SCAN run on zinc-blende GaP in No. 216, (110) surface, film 7.7 angstroms in thickness finished: CBM depth below vacuum = 4.18 eV [experiment: electron affinity 3.45 eV (single crystal, (110) face, cleaved surface, approximate preliminary value, photoemission)]
PBEsol run on HfO₂, (010) slab, about 8 Å thick, with titanium in place of the outermost hafnium finished: CBM depth below vacuum = 2.54 eV
PBE+U run on orthorhombic Zn₂SeS in No. 31, (100) surface, film 3.9 angstroms in thickness finished: CBM depth below vacuum = 3.13 eV
PBE0@PBE run on orthorhombic SnGeO₄ in No. 65, (100) surface, film 6.5 angstroms in thickness finished: CBM depth below vacuum = 6.67 eV